Simulation summary

MgSr2O2ClBr (I4mm) by DFT-PBEsol → elastic constant C13 23.04 GPa, elastic constant C33 43.83 GPa, elastic constant C44 25.79 GPa, Poisson's ratio (Hill average) 0.212, longitudinal speed of sound in a polycrystal 4.632 km/s, transverse speed of sound in a polycrystal 2.799 km/s